Calculated properties

HSE06 gives TaAsSe (Pbcm, orthorhombic) an energy of formation of -0.49 eV per atom. MS2 gives CdHgSTe (Pm) (remark: doubtful: it includes the strain energy of another functional's geometry) an energy of formation of -0.29 eV per atom. PBEsol gives Al3GaC2O2 (Fmm2) an energy of formation of -1.10 eV per atom. PBEsol gives TaMoN2 (P321) an energy of formation of -0.86 eV per atom. r2SCAN gives Ga4Sn (C2/m) an energy of formation of 0.10 eV per atom. RPA@PBEsol predicts that VTe₂ (P-3m1, trigonal) (remark: doubtful: it includes the strain energy of another functional's geometry) has an energy of formation of -0.40 eV per atom. HSE06 predicts that CsRbGeBr4 (I4mm) has an energy of formation of -1.41 eV per atom. rVV10 predicts that MgVI₃Br (C2/m, monoclinic) has an energy of formation of -1.18 eV per atom. RPA@r²SCAN predicts that Hf₂Ti₂O (P-3m1, trigonal) has an energy of formation of -1.02 eV per atom. LDA gives KHg₂GaTe₄ (I-42m, tetragonal) (remark: doubtful: it includes the strain energy of another functional's geometry) an energy of formation of -0.28 eV per atom. MS-B86bl predicts that AlGeO₃ (P-31m, trigonal) has an energy of formation of -2.20 eV per atom. MS0 gives Ga5As3Sb2 (R3m) (remark: doubtful: it includes the strain energy of another functional's geometry) an energy of formation of -0.24 eV per atom. r2SCAN predicts that Al₇N₃Sb₄ (R3, rhombohedral) has an energy of formation of -0.44 eV per atom. HSE06 gives LiHg₂GaTe₄ (I-42m, tetragonal) an energy of formation of -0.52 eV per atom. PBEsol predicts that LuTiSbO6 (P312) has an energy of formation of -2.63 eV per atom. PBEsol predicts that HfSnSe₄ (Cmmm, orthorhombic) has an energy of formation of -0.66 eV per atom.